DFT results

Si, Va$_{\mathrm{Si}}$–Te$_{\mathrm{Si}}$, ground-state structure at each charge state q / r2SCAN (remark: the spin is unsure) / acceptor level (−/0) above E$_v$: 0.73 eV / dε(0/-1)/dP, referenced to the VBM: -26 meV/GPa / shift per unit pressure of the (0/-1) trap depth measured from the conduction band edge, E$_C$ − E$_T$: 8 meV/GPa
GaAlSb2 (space group P-4m2), Ni on Al's site, an ordered alloy / r2SCAN+rVV10 with HSE06 band edges (remark: spin-orbit coupling matters here, and is left out; less sure for a partly filled d or f shell; a charge may not be stable; this method missed its lab check) / double acceptor level (2−/−) above E$_v$: 0.97 eV / double acceptor level (2−/−) below E$_c$: 0.12 eV
HfZrO$_4$ (space group Pc), H$_{\mathrm{i}}$–Y$_{\mathrm{Zr}}$, ordered alloy, ground-state structure in each charge state / HSE06 (remark: not checked against measurements) / transition level (2−/0) above E$_v$: 4.04 eV / dε(0/-2)/dP, referenced to the VBM: 4 meV/GPa / shift per unit pressure of the (0/-2) trap depth measured from the conduction band edge, E$_C$ − E$_T$: 6 meV/GPa
orthorhombic PbZrO$_3$, C$_{\mathrm{i}}$ / HSE06 (remark: a lower state may be missing; the host's gap is unsure; this method missed its lab check) / transition level (2−/4+) above E$_v$: 2.58 eV / transition level (2−/4+) below E$_c$: 1.35 eV
α-Ga$_2$O$_3$, Na$_{\mathrm{Ga}}$ / DD-RSH-CAM (remark: the host's gap may be too wide) / triple donor level (2+/3+) above E$_v$: 1.40 eV / triple donor level (2+/3+) below E$_c$: 4.49 eV
3C-SiC (space group F-43m), B on Si's site / HSE06 (remark: not checked against measurements) / acceptor level (−/0) above E$_v$: 0.35 eV [observed: SiC (3C, F-43m): defect level above the valence band 735 meV (for B, acceptor, cubic site, photoluminescence)]
α-Al$_2$O$_3$, Zn$_{\mathrm{Al}}$–C$_{\mathrm{O}}$, ground-state structure at each charge state q / HSE06 (remark: its two charges lie on unlike sites or axes; not checked against measurements) / transition level (−/+) above E$_v$: 3.39 eV / dε(+1/-1)/dP, referenced to the VBM: 5 meV/GPa / shift per unit pressure of the (+1/-1) trap depth measured from the conduction band edge, E$_C$ − E$_T$: 46 meV/GPa
beta-Si3N4 (space group P63/m), Al on Si's site next to a vacancy of N, on the N site with 3 Si neighbours at a mean 1.73 Å, net spin 0 μB at charge 0 and 1 μB at charge -1 / HSE06 / acceptor level (−/0) above E$_v$: 3.57 eV / acceptor level (−/0) below E$_c$: 2.20 eV